Calculated properties

Ti5Si (Cmmm, orthorhombic) (at 5 GPa) was studied in AM05 (remark: doubtful: it includes the strain energy of another functional's geometry), where its enthalpy relative to the R32 structure equals 21.21 meV/atom.